DFT results

Task: estimate the HSE06 result for VF5 (vanadium pentafluoride) (Pnma).
Answer: calculated energy gap 4.79 eV

Task: estimate the HSE06 result for RbKOsF6 (P312).
Answer: calculated energy gap 2.29 eV

Task: estimate the r²SCAN+U+rVV10 result for NH4FePO4·H2O (Pc).
Answer: stiffness coefficient c11 93.7 GPa, stiffness coefficient c12 31.9 GPa, stiffness coefficient c13 40.8 GPa, stiffness coefficient c22 67.3 GPa, stiffness coefficient c23 45.5 GPa and stiffness coefficient c33 114 GPa

Task: estimate the r²SCAN result for Au7Sn2Ge2 (C2/m).
Answer: zz component of the Sn electric-field-gradient tensor in its principal axis system -5.72 ×10²¹ V/m², (V_xx − V_yy)/V_zz at the Sn site 0.74, zz component of the Ge electric-field-gradient tensor in its principal axis system 5.96 ×10²¹ V/m², (V_xx − V_yy)/V_zz at the Ge site 0.62, unsigned quadrupole coupling constant (QCC) of Ge 28.3 MHz and frequency of the uppermost Ge NQR line 4.56 MHz

Task: estimate the r²SCAN result for Remeika phase Pr3Rh4Sn13.
Answer: zz component of the Rh electric-field-gradient tensor in its principal axis system 2.26 ×10²¹ V/m² and (V_xx − V_yy)/V_zz at the Rh site 0.00

Q: What does r²SCAN+rVV10 give for KErTe2 (R-3m)?
A: The average net Bader charge per K atom is 0.79 e, the average net Bader charge per Er atom is 1.81 e and the average net Bader charge per Te atom is -1.30 e.

Task: estimate the HSE06 result for NiCo(PO4)2 (P21/m).
Answer: calculated energy gap 1.63 eV

Q: What does HSE06 give for CsYCdTe3 (Cmcm)?
A: The calculated lowest direct bandgap is 2.30 eV, the calculated electronic band gap E_g with SOC included is 1.97 eV and the calculated SOC-corrected minimum direct gap is 2.03 eV.

Q: What does r²SCAN+rVV10 shifted to the HSE06 gap give for HgGa2Se2 (R-3m)?
A: The long-wavelength limit of the optical refractive index n_∞ is 2.77, the electronic contribution to the dielectric constant is 7.66, the index of refraction n for 589 nm light is 3.15, the Δn (long-wavelength limit) is 0.015, the optical birefringence at 589 nm is 0.114 and the direct optical absorption onset E_onset at 1 μm⁻¹ is 2.07 eV.

Q: What does r²SCAN+rVV10 give for CoPtTe4 (C2/m)?
A: The mean atomic volume is 23.8 Å^3/atom.

Task: estimate the r²SCAN result for CaMo2O7 (P21).
Answer: stiffness coefficient c44 5.2 GPa, stiffness coefficient c55 10.1 GPa, stiffness coefficient c66 12.1 GPa, stiffness coefficient c15 8.2 GPa, stiffness coefficient c25 5.0 GPa and stiffness coefficient c35 -3.9 GPa

Q: What does r²SCAN give for Y3RhGe3 (C2/m)?
A: The rigidity modulus is 58.4 GPa, the Young's modulus of elasticity is 145 GPa, the Poisson's ratio ν is 0.24, the calculated density is 6.57 g/cm³, the bulk modulus B is 94.5 GPa and the universal anisotropic index is 0.18.